transition-state theory on RPBE//r²SCAN+rVV10 predicts that the reaction PH3(g) → PH2* + H* (dissociative adsorption) at the two atoms of one dimer (bare Ge and bare Ge) on adsorbate-free Si<sub>0.5</sub>Ge<sub>0.5</sub>(001)-(2×1) with its in-plane lattice constrained to that of Si (−2.0%) (slab model with a 2.36 nm² lateral cell) (remark: r2SCAN+rVV10 missed its lab check on barriers; one random arrangement of the alloy; the adsorbed state is at another site) has a log10 of the rate constant of crossing the barrier in s⁻¹ (from the adsorbed state, 400 °C) of 4.1, a log10 of the rate constant of crossing the barrier in s⁻¹ (from the adsorbed state, 600 °C) of 6.1, a log10 of the rate constant of crossing the barrier in s⁻¹ (from the adsorbed state, 800 °C) of 7.3 and a log10 of the rate constant of crossing the barrier in s⁻¹ (from the adsorbed state, 1000 °C) of 8.1. transition-state theory on HSE06-D3(BJ)//r²SCAN+rVV10 gives the etch step (*O)3Si(OH) + HF(g) + H2O(g) → (*O)3SiF + H2O(g) + H2O(g) (HF replacing OH, with H2O as the proton's relay) on amorphous SiO<sub>2</sub> surface with 4.1 OH nm⁻² (at one SiO₄ unit with initial-state Si–O distances of 1.59, 1.61, 1.64 and 1.65 Å, lateral cell area 1.45 nm²) (remark: r2SCAN+rVV10 missed its lab check on barriers; one patch of a glass that a learned potential made; one site of one small amorphous model; the surface is metastable, as it has a lower form) a log10 of the rate constant of crossing the barrier in s⁻¹ (from the adsorbed state, 25 °C) of -10.1, a log10 of the rate constant of crossing the barrier in s⁻¹ (from the adsorbed state, 250 °C) of -0.7 and a log10 of the rate constant of crossing the barrier in s⁻¹ (from the adsorbed state, 600 °C) of 4.2.